Simulation summary

crystal, functional, remark, ΔrE for separately adsorbed species [eV]
dissociation of adsorbed N(CH3)2 into adsorbed CH3NCH2 and H on Ru(0001), optB88-vdW//rev-vdW-DF2, not checked against measurements, -0.30